DFT results

Formula, Symmetry, Case, Theory, Remark, Result
amorphous InGaZnO_x (In/Ga/Zn molar ratio 2/1/1), -, "H atom (neighbours Ga at 1.63 Å (which has 4 O), Zn at 1.91 Å (4 O); nearest O at 2.35 and 2.44 Å) at an O vacancy with one H 3.2 Å away (charge 0; as H on metal; the missing O was bonded to 2 Ga and 1 Zn; the metals nearest to the vacant site are Ga at 1.8 Å, In at 1.9 Å, Zn at 1.9 Å, Ga at 3.2 Å and Ga at 3.3 Å)", r2SCAN, not checked against measurements; a learned potential made the glass; this form is never the stable one in HSE06, ¹H Fermi contact hyperfine coupling 7.4 MHz; smallest-magnitude principal value of the ¹H hyperfine tensor 6.0 MHz; principal value of A(¹H) with the second-largest magnitude 6.7 MHz; ¹H hyperfine coupling tensor principal component (largest in magnitude) 9.5 MHz
monoclinic ZrO2, -, "Nb(Zr)–C(O) pair, q = -2, 4-coordinate O site, point group C1", HSE06 at r2SCAN's lattice, -, length of the defect's C-Nb bond 2.019 Å
surface reaction H2O* + O* → 2 OH* on an Ir(211) slab precovered with 9.1 O adatoms per nm², -, supercell area of 1.09 nm², harmonic transition-state theory on optB88-vdW//rev-vdW-DF2, "the same calculation in rev-vdW-DF2 missed its lab check on clean surfaces' barriers; the layer rearranges into a higher form than its reference, and a lower one may exist; the layer has a lower arrangement that the search missed; the search may have missed a lower arrangement of the layer", "log10 of the forward rate coefficient in s⁻¹ per surface site at 200 °C, for unit coverages of the reactants 10.2; log10 of the forward rate coefficient in s⁻¹ per surface site at 300 °C, for unit coverages of the reactants 10.6; log10 of the forward rate coefficient in s⁻¹ per surface site at 400 °C, for unit coverages of the reactants 10.9; log10 of the reverse rate coefficient in s⁻¹ per surface site at 300 °C, for unit coverages of the reacting species 11.6"
zinc-blende InP, F-43m, "V(P)–S(P) pair, charge +1, spin 1/2, about C1 symmetry, nucleus: P with 4 In at 2.54 to 2.58 Å, 6.43 Å from the atom with the most spin", PBEsol on HSE06 geometries, this charge is never the stable one; the isotropic part lacks core polarization; in a test radical the isotropic part was over 25% off the all-electron value, "³¹P isotropic hyperfine interaction a_iso 130 MHz; anisotropic part of the ³¹P hyperfine tensor, (A∥ − a_iso)/2 14.0 MHz"
activated complex of the gas-phase reaction in which SiHCl3 silylates NiCl2 to yield Ni(SiCl3)Cl and HCl, -, S = 0 pathway, ωB97X-V, -, bond-breaking Ni···Cl distance 2.08 Å; MBO(Ni–Cl) for the breaking bond 0.88; bond-breaking H···Si distance 2.48 Å; MBO(H–Si) for the breaking bond 0.07; length of the forming Ni–Si bond 2.24 Å; Mayer bond order (MBO) of the Ni–Si bond being formed 0.75
the sublimation 1/2 In2(C7H16NO2)2(Me)4(s) → InC9H22NO2(g) (C7H16NO2 has SMILES COCCNCC(C)(C)[O-]), -, "molecular crystal, space group P-1, 2 formula units per primitive cell, hypothetical packing copied from the Al analogue", rev-vdW-DF2, this method missed its lab check on differences between like compounds; this functional's sublimation energies depend on the pseudopotentials, static sublimation energy without vibrational contributions 138.5 kJ/mol; heat of sublimation at 298 K (approximated as static energy − 2RT) 133.6 kJ/mol
"SiO2(101)-supported Zn_5 (α-cristobalite phase, 2.4 –OSiMe3 and 2.4 –OH per nm² of surface)", -, "most stable configuration found, no reaction with the surface", rev-vdW-DF2, the same calculation in r2SCAN+rVV10 missed its lab check; an atom lies within the surface, "E/atom above the bulk metal 0.84 eV; cluster binding energy per atom with respect to atoms in vacuum (> 0 if bound) 0.26 eV; fragmentation energy, N → 3 + 2 atoms, both fragments adsorbed 0.47 eV"
Si-H bond oxidation of Si(OH)3-H by H2O2/HCl in water, -, "nonconcerted oxidation, 3 additional explicit H₂O, 1 M preformed etchant complex", ωB97M-V/C-PCM//B3LYP-D4, this method missed its lab check; the change with temperature is unreliable, per-bond log10 TST rate (rate in s⁻¹) for 1 M preassociated etchant at T = 80 °C -4.3
the gas-phase protolysis SiBr3I + HI → SiBr2I2 + HBr, -, -, PBE0-D3(BJ)//ωB97X-D3(BJ), -, enthalpy of reaction at 298 K 7.6 kJ/mol
amorphous gallium zinc oxide with an atomic Ga:Zn ratio of 2:1, -, "O atom (neighbours Ga at 1.90 Å (which has 4 O), Zn at 1.98 Å (4 O), Zn at 2.05 Å (4 O), Zn at 2.10 Å (4 O); 1.75 Å from the defect) at an O vacancy (charge +2; the missing O was bonded to 2 Ga and 2 Zn; nearest metals Ga at 1.8 Å, Zn at 2.3 Å, Zn at 2.6 Å, Ga at 2.6 Å and Zn at 3.0 Å), broadening of 1 eV, energy axis shifted so the ZnO peak matches experiment", LAK with a full core hole on r2SCAN geometries, not checked against measurements; a learned potential made the glass; includes a lasting rearrangement of the glass, oxygen K-edge photoabsorption cross section at peak 1 of 3 0.98 Mb; X-ray absorption cross-section σ at the 2nd of 3 O K-edge peaks 0.97 Mb; σ_abs at the 3rd of 3 O K-edge peaks 0.50 Mb
F on N's site with added H near the interface of SiO2 on the polar faces of GaN, -, "3.2 Å deep in GaN, interface 1, Ga-face (0001) GaN/SiO2", HSE06, one site in one model; a metastable level; an unsure charge correction; its depth differs with its charge; this method missed its lab check, energy of the +3/+2 transition level relative to the valence-band edge of GaN 2.93 eV
dissociation of cyclic CH(SiI2)CHCHCHCH* into (Cp)* + SiI2* on Co/Si-terminated CoSi2(110), -, -, harmonic transition-state theory on RPBE//rev-vdW-DF2, further bonds break past the saddle, base-10 logarithm of the forward reaction rate constant in s⁻¹ at 200 °C 5.9; base-10 logarithm of the forward reaction rate constant in s⁻¹ at 300 °C 7.1; base-10 logarithm of the forward reaction rate constant in s⁻¹ at 400 °C 8.0
amorphous In-Ga-Zn oxide (In:Ga:Zn = 2:3:1), -, "O atom (bonded to 1 In and 2 Ga; 2.78 Å from the defect) at an O vacancy holding one H (charge +1; as H on metal; the missing O was bonded to 1 In and 2 Ga; nearest metals Ga at 1.8 Å, In at 2.2 Å, Ga at 2.5 Å, Ga at 3.4 Å and Ga at 3.8 Å)", LAK on r2SCAN geometries, "such values missed their lab check; a learned potential made the glass; the sign means little, as η is near 1", C_Q(¹⁷O) 3.80 MHz
w-AlN, -, "point defect Pd(Al), total spin moment of 3 μB in the 0 charge state and 2 μB in the -1 charge state", HISS, this method missed its lab check, charge-state transition level (0/-1) referenced to the VBM 2.79 eV; charge-state transition level (0/-1) under the CBM 3.83 eV
SnS2, P-3m1, "1T, tension along [2-1-10], other stresses relaxed", HSE06 on r2SCAN+rVV10 geometries, the same calculation in r2SCAN+rVV10 missed its lab check; in r2SCAN+rVV10 an instability sets in before the peak, "ideal tensile strength, estimated at r2SCAN+rVV10's peak strain 12.1 GPa"
"an extra Sr atom in hydrogenated amorphous silicon, with 10% H", -, "charge +2, mean over cells", PBEsol on r2SCAN geometries, not checked against measurements; a learned potential made the glass; a lower path may be missing; a saddle is unconfirmed, ΔE‡ for 10 Å migration from the lowest-energy site 2.57 eV
Si2CN4, Aea2, point defect Fe(i), r2SCAN with HSE06 band edges, a lower state may be missing; less sure for a partly filled d or f shell; the host's gap may be too narrow, charge-state transition level (+2/+1) referenced to the VBM 1.88 eV; charge-state transition level (+2/+1) under the CBM 3.89 eV; charge-state transition level (+1/0) referenced to the VBM 3.04 eV; charge-state transition level (+1/0) under the CBM 2.74 eV; charge-state transition level (0/-1) referenced to the VBM 3.62 eV; charge-state transition level (0/-1) under the CBM 2.15 eV
beta-Ga2O3, C2/m, "Ga(i)–Ca(Ga) pair, 0 charge state, on the gallium site with 6 oxygen neighbors between 1.94 and 2.07 Å", r2SCAN, such values missed their lab check, O 1s EB(defective) − EB(pristine) in the initial-state picture for an atom 1.1 Å from the defect centre 0.39 eV; O 1s EB(defective) − EB(pristine) in the initial-state picture for an atom 1.9 Å from the defect centre -0.07 eV; O 1s EB(defective) − EB(pristine) in the initial-state picture for an atom 2.6 Å from the defect centre -0.57 eV; O 1s EB(defective) − EB(pristine) in the initial-state picture for an atom 2.7 Å from the defect centre -1.06 eV; O 1s EB(defective) − EB(pristine) in the initial-state picture for an atom 3.0 Å from the defect centre 0.04 eV; O 1s EB(defective) − EB(pristine) in the initial-state picture for an atom 3.1 Å from the defect centre -0.26 eV
short-circuited W(110)/HfO2(001)/W(110) capacitor with a polar Pca2_1 film, -, "8 cation planes thick, bcc W strained to fit the film, abrupt single-domain model, polarization counted from cubic fluorite, with 1 O removed for each outermost cation at its top interface, polarized toward the top interface", LDA on r2SCAN+rVV10 geometries, not checked against measurements, internal electric field along the film normal (positive along the polarization) -4.5 MV/cm
reaction HCOOH* → HCOO* + H* on Rh(211) precovered with 1.7 hfac per nm², -, "1.78 nm² cell, hfac: hexafluoroacetylacetonate", RPBE//rev-vdW-DF2, not checked against measurements; the layer has a lower arrangement that the search missed; the search may have missed a lower arrangement of the layer, reaction energy at infinite separation of the adsorbed species -0.76 eV
Ti2N, P42/mnm, "(101) slab, anti-rutile-type structure, 15.5 Å slab, relaxed in the 1×1 cell, cut between atomic planes 1.05 Å apart, with Ti outermost on both sides", r2SCAN, r2SCAN probably overstates the clean faces' magnetism, electron work function 3.46 eV
otherwise H-terminated Ge(001)-(2×1), -, "reaction SiH2CH3* + H* → SiH2* + CH4(g) (elimination from an adsorbed fragment; the group's CH3 leaves with the other site's H) at neighbouring atoms of two dimers in one row (Ge-SiH2CH3 and Ge-H), 2.56 nm² supercell", r2SCAN+rVV10, "not checked against measurements; a state with two lone dangling bonds may have a lower, spin-polarized form; other bonds change too; the path's product lies well above the lowest", reaction energy with products still adsorbed 1.38 eV
wurtzite GaN, P63mc, "Li on Ga's site next to Mn on Ga's site, charge +1, spin 1/2, about Cs symmetry, nucleus: Ga with 4 N at 1.92 to 2.00 Å, 3.17 Å from the atom with the most spin, mean of 2 alike", DD-PBE0 on HSE06 geometries, the ground state is unsure; may not be the lowest state of this charge; may be spin-contaminated, ⁶⁹Ga quadrupole coupling constant 24.4 MHz; Voronoi spin population of the atom 0.011 electrons
C, Fd-3m, "Be(C)–B(C) pair, global-minimum configuration found for each charge state", HSE06, the pair may not be bound, "charge-state transition level (-1/-2) referenced to the VBM 3.47 eV; d(ET − EV)/dp, -1/-2 level 0 meV/GPa; pressure dependence of the (-1/-2) level depth below EC, d(EC − ET)/dP 5 meV/GPa"